Simulation summary

Within MACE-MPA-0 (machine-learned potential), Ni3Sn2Sb2 (C2/m) is found to have a lowest Γ-point phonon frequency excluding acoustic modes (imaginary reported as negative) of 83.67 cm⁻¹. Co6MoSi6 (P6/mmm) was studied in PET-OMat-S (machine-learned potential), where its lowest Γ-point phonon frequency excluding acoustic modes (imaginary reported as negative) equals -73.78 cm⁻¹. Within DFT (PBEsol), Li₂NbO₆Ta (R3̄) is found to have a lowest Γ-point phonon frequency excluding acoustic modes (imaginary reported as negative) of -93.28 cm⁻¹. Within SevenNet-0 (machine-learned potential), CoRh (C2/m) is found to have a lowest Γ-point phonon frequency excluding acoustic modes (imaginary reported as negative) of 76.22 cm⁻¹. MgHg4S5 (I-4m2) was studied in DFT (PBEsol), where its lowest Γ-point phonon frequency excluding acoustic modes (imaginary reported as negative) equals 22.44 cm⁻¹. Within DFT (PBE), Ni2GeSi (Pmn21) is found to have a lowest Γ-point phonon frequency excluding acoustic modes (imaginary reported as negative) of 119.2 cm⁻¹. Within PET-OMat-S (machine-learned potential), Al₇Co (C2/m) is found to have a lowest Γ-point phonon frequency excluding acoustic modes (imaginary reported as negative) of 70.17 cm⁻¹. Ge₃SeSn₂Te₄ (Cm) was studied in DFT (PBE), where its lowest Γ-point phonon frequency excluding acoustic modes (imaginary reported as negative) equals 35.80 cm⁻¹. Bi₂Sb₂SeTe₅ (Pm) was studied in PET-OMat-S+D3(BJ) (machine-learned potential), where its lowest Γ-point phonon frequency excluding acoustic modes (imaginary reported as negative) equals 35.86 cm⁻¹. HfZrN2 (P4/mmm) was studied in PET-MAD-S 1.6 (machine-learned potential), where its lowest Γ-point phonon frequency excluding acoustic modes (imaginary reported as negative) equals 147.0 cm⁻¹. Ga₄InP₅ (Imm2) was studied in DFT (PBE), where its lowest Γ-point phonon frequency excluding acoustic modes (imaginary reported as negative) equals 67.55 cm⁻¹. Within PET-OMAD-S (machine-learned potential), CuInSTe (R3m) is found to have a lowest Γ-point phonon frequency excluding acoustic modes (imaginary reported as negative) of 33.12 cm⁻¹.